Calculated properties

Ba$_2$InO$_3$I [No. 129]; r2SCAN+rVV10; nearest neighbours (In–O) 2.08 Å; nearest neighbours (Ba–O) 2.53 Å; nearest neighbours (Ba–I) 3.46 Å
ZrNb$_{14}$W [No. 65]; r2SCAN; nearest neighbours (Nb–Nb) 2.82 Å; nearest neighbours (Nb–W) 2.84 Å; nearest neighbours (Zr–Nb) 2.87 Å